{"formula": "bixbyite In2O3", "sg": "Ia-3", "case": "interstitial N, charge +2, spin 1/2, about C1 symmetry, nucleus: In with 5 O at 2.09 to 2.23 Å and 1 N at 2.29 Å, 2.29 Å from the atom with the most spin", "xc": "DD-PBE0 on HSE06 geometries", "remark": "the isotropic part lacks core polarization", "isotropic ¹¹⁵In hyperfine coupling a [MHz]": 28.6, "axial ¹¹⁵In hyperfine coupling b (A∥ = a + 2b) [MHz]": 2.78}
{"formula": "InGaZnO₄", "sg": "P2/m", "case": "substitutional Li impurity at the Zn site complexed with interstitial F, Ga and Zn ordered in rows, charge +1, spin 3/2, about C1 symmetry, nucleus: In with 6 O at 2.15 to 2.25 Å, 5.08 Å from the atom with the most spin", "xc": "r²SCAN on HSE06 geometries", "remark": "the isotropic part lacks core polarization", "isotropic ¹¹⁵In hyperfine coupling a [MHz]": -6.18, "axial ¹¹⁵In hyperfine coupling b (A∥ = a + 2b) [MHz]": 0.11}
{"formula": "zinc-blende InP", "sg": "F-43m", "case": "Se on P's site next to a vacancy of P, charge +1, spin 1/2, about C1 symmetry, nucleus: In with 2 P at 2.62 to 2.70 Å, 1 Se at 3.10 Å and 2 In at 3.14 to 3.29 Å, 3.14 Å from the atom with the most spin", "xc": "PBEsol on HSE06 geometries", "remark": "this charge is never the stable one; the isotropic part lacks core polarization", "isotropic ¹¹⁵In hyperfine coupling a [MHz]": -183, "axial ¹¹⁵In hyperfine coupling b (A∥ = a + 2b) [MHz]": 51.0}
{"formula": "wurtzite GaN", "sg": "P63mc", "case": "In on Ga's site next to Mn on Ga's site, charge +1, spin 3/2, about C1 symmetry, nucleus: In with 4 N at 2.09 to 2.16 Å, part of the defect, 3.21 Å from the atom with the most spin", "xc": "DD-PBE0 on HSE06 geometries", "remark": "the isotropic part lacks core polarization", "isotropic ¹¹⁵In hyperfine coupling a [MHz]": 31.9, "axial ¹¹⁵In hyperfine coupling b (A∥ = a + 2b) [MHz]": 1.40}
{"formula": "monoclinic Ga₂O₃", "case": "substitutional In impurity at the Ga site complexed with a substitutional Mg impurity at the Ga site, charge +1, spin 1, on the Ga site with 6 O at a mean 2.00 Å and the Ga site with 6 O at a mean 2.00 Å, about C1 symmetry, nucleus: In with 6 O at 2.07 to 2.20 Å, part of the defect, 3.66 Å from the atom with the most spin", "xc": "DD-PBE0 on HSE06 geometries", "remark": "the isotropic part lacks core polarization", "isotropic ¹¹⁵In hyperfine coupling a [MHz]": -3.15, "axial ¹¹⁵In hyperfine coupling b (A∥ = a + 2b) [MHz]": 0.29}